one Ir adatom at the A step of Cu(111), the step with a square microfacet by r2SCAN+rVV10 (remark: this method missed its lab check on metal adatoms; the adatom is metastable, as it's lower once it enters or rearranges the surface) -> adsorption energy at the step foot, relative to the free atom (negative = bound) -5.714 eV